First-principles data

Mo(CO)2* on Mo(321) was studied in optB88-vdW//rev-vdW-DF2 (remark: the same calculation in rev-vdW-DF2 missed its lab check), where its E<sub>form</sub> using solid Mo and CH<sub>4</sub>, H<sub>2</sub>O and H<sub>2</sub> gases as references equals 1.07 eV.

The reaction Ru(dmbd)(CO)3 → Ru(dmbd)(CO)2* + CO* (Ru(dmbd)(CO)3 = tricarbonyl(2,3-dimethylbutadiene)ruthenium) at a full inhibitor layer of acetylacetone (enol) (bound by Hacac → C5H7O2* + ½ H2; 2.5 per nm²) on bare Ru(0001) (1.57 nm² cell, gas at 10 Pa) was studied in transition-state theory on r2SCAN+rVV10 (remark: not checked against measurements; from a constrained structure, not a true saddle; the inhibitors move aside, over an unknown barrier; the top may be a constrained point on the way into the layer; with estimated vibrations), where its log₁₀ of the net reaction rate per surface site (s⁻¹) at 150 °C, side reactions ignored equals -15.6, its log₁₀ of the net reaction rate per surface site (s⁻¹) at 250 °C, side reactions ignored equals -13.1 and its log₁₀ of the net reaction rate per surface site (s⁻¹) at 350 °C, side reactions ignored equals -11.3.